GGA-PBEsol gives the point defect N_O (site 6 of 6) in orthorhombic ordered Hf0.25Zr0.75O2 in Pmm2 (1 in 16) a total magnetization of the cell of 1 Bohr magnetons and a maximum site-projected spin moment of 0.519 Bohr magnetons.
optB88-vdW predicts that a neutral Ga vacancy (site 1 of 8) in Ga2TeSe in P3m1 (48-atom cell) (remark: doubtful: the moment doesn't fit the electron count, so bands are partly filled on this k-mesh) has a total magnetization of the cell of 0.554 Bohr magnetons and a maximum site-projected spin moment of 0.072 Bohr magnetons.
HSE03 gives the neutral point defect V_Si (site 12 of 15) in monoclinic ordered Ge0.0625Si0.9375 in Cm (48-atom cell) (remark: doubtful) a total magnetization of the cell of 2 Bohr magnetons.
WC gives the neutral point defect V_C (site 1 of 6) in trigonal PbSi5C6 in P3m1 (36-atom cell) (remark: doubtful: the moment doesn't fit the electron count, so bands are partly filled on this k-mesh) a total magnetization of the cell of 0.556 Bohr magnetons and a maximum site-projected spin moment of 0.100 Bohr magnetons.
DFT-LDA predicts that the point defect Ga_Si in monoclinic GeSi2O6 in C2 (1 in 8) has a total magnetization of the cell of 1 Bohr magnetons and a maximum site-projected spin moment of 0.151 Bohr magnetons.
HSE06 hybrid DFT gives a neutral Ge vacancy in SiGe in P3m1 (36-atom cell) (remark: doubtful) a total magnetization of the cell of 0.000 Bohr magnetons.
r2SCAN+rVV10 gives the point defect Ni_Ag in monoclinic AgCd2CCl in Pm (1 in 6) a total magnetization of the cell of 1 Bohr magnetons and a maximum site-projected spin moment of 0.796 Bohr magnetons.
GGA-PBE predicts that the point defect Cu_Pt (6-fold site) in rhombohedral KPt2Se3 in R-3m (1 in 8) (remark: doubtful) has a total magnetization of the cell of 1 Bohr magnetons and a maximum site-projected spin moment of 0.175 Bohr magnetons.
TPSS predicts that the neutral point defect V_Ag in hexagonal AgYO2 in P63/mmc (32-atom cell) has a total magnetization of the cell of 1 Bohr magnetons and a maximum site-projected spin moment of 0.066 Bohr magnetons.
r2SCAN meta-GGA predicts that the point defect Bi_Te (next to 3 Hg and 1 Zn) in trigonal ordered Cd0.5Hg0.25Zn0.25Te in P3m1 (1 in 16) (remark: doubtful: the moment doesn't fit the electron count, so bands are partly filled on this k-mesh) has a total magnetization of the cell of 0.566 Bohr magnetons and a maximum site-projected spin moment of 0.127 Bohr magnetons.
GGA-PBE predicts that the point defect Ga_Zn in tetragonal zinc thiochromite (ZnCr2S4) in I41/amd (1 in 4) (remark: doubtful: the moment doesn't fit the electron count, so bands are partly filled on this k-mesh) has a total magnetization of the cell of 23.11 Bohr magnetons and a maximum site-projected spin moment of 2.837 Bohr magnetons.
vdW-DF-cx gives the point defect Pb_In in rhombohedral ordered In0.5Al0.5GaO3 in R3 (1 in 4) a total magnetization of the cell of 0.926 Bohr magnetons and a maximum site-projected spin moment of 0.223 Bohr magnetons.